DFT results

Hf2FeC2 (I4/mmm), double counting: fixed, bands: pbesol, kelvin: 600
functional: PBEsol+DMFT at 600 K with a fixed double counting, paramagnetic
energy gap from paramagnetic DMFT: 0.0 eV
maximum persistent local magnetic moment along one axis in the paramagnetic state (DMFT): 1.93 μB
largest instantaneous local magnetic moment along one axis from DMFT: 2.38 μB

K2Ti5Te8 (P2/m), double counting: fixed, bands: r2scan, kelvin: 600
functional: r2SCAN+DMFT at 600 K with a fixed double counting, paramagnetic
energy gap from paramagnetic DMFT: 0.0 eV
maximum persistent local magnetic moment along one axis in the paramagnetic state (DMFT): 0.70 μB
largest instantaneous local magnetic moment along one axis from DMFT: 1.65 μB

Nb5Ga3 (I4/mcm), double counting: fixed, bands: pbesol, kelvin: 600
functional: PBEsol+DMFT at 600 K with a fixed double counting, paramagnetic
energy gap from paramagnetic DMFT: 0.0 eV
correlation-induced mass enhancement calculated with DMFT: 1.10
γ_DMFT per f.u.: 12.5 mJ/(mol K²)
maximum persistent local magnetic moment along one axis in the paramagnetic state (DMFT): 0.10 μB
largest instantaneous local magnetic moment along one axis from DMFT: 1.74 μB
experimental value: Nb5Ga3 (tetragonal, I4/mcm): band gap 0 eV (a metal, no gap)

Mg5Mn3O8 (R-3m), u: 6.6, double counting: following, bands: pbesol, kelvin: 600
functional: PBEsol+DMFT at 600 K with U = 6.6 eV, paramagnetic
energy gap from paramagnetic DMFT: 4.2 eV
maximum persistent local magnetic moment along one axis in the paramagnetic state (DMFT): 4.84 μB
largest instantaneous local magnetic moment along one axis from DMFT: 4.86 μB